Computed values

crystal; symmetry; system; functional; remark; result
ThCr2Si2-type HoFe2Si2; -; -; r2SCAN; doubtful: it relaxed to a cell whose proportions differ from the given one's by over 8%; "density of electronic states g(E) within roughly 0.2 eV on either side of the Fermi level 0.365 states/eV per atom; spin polarization near the Fermi level -12.30 %; max. atomic spin moment ms 3.988 μB"
Nb3Al2C; P4132, cubic; Tl_Al center, substituted fraction x = 1/8; HSE06; doubtful: it includes the strain energy of another functional's geometry; substitutional energy 1.72 eV
Sc2BiSbTe6; Pm, monoclinic; isolated sheet, layer count 2; rev-vdW-DF2; doubtful; ionization potential (IP) 5.92 eV
YTaN2(11-20) slab; P63/mmc, hexagonal; 4.7-Å-thick slab; PBEsol; -; density of electronic states g(E) within roughly 0.2 eV on either side of the Fermi level 0.566 states/eV per atom